crystal & space group & case & method & remark & result \\
\hline
La$_3$Se$_4$ & I$\bar{4}$3d & - & r2SCAN+SOC & - & density of states within about 0.4 eV of the Fermi level 0.717 states/eV per atom \\
GaBNP & Pmc2$_1$ & Si$_{B}$ center, 1 in 8 & DFT-LDA & doubtful: it includes the strain energy of another functional's geometry & substitution energy 0.5 eV \\
HfNbSeSTe2 & P1 & - & r2SCAN+D3(BJ) & - & density 6.916 g/cm³; mean distance to the nearest neighbour 2.615 Å; lattice constant a 7.339 Å; lattice constant b 7.367 Å; lattice constant c 7.369 Å; mean distance from Se to its 3 nearest neighbours 2.624 Å \\
K$_3$CuC$_4$N$_4$ & R3c & - & r2SCAN+rVV10 & - & theoretical widest gap near the Fermi level 4.299 eV; theoretical gap between filled and empty levels 4.299 eV \\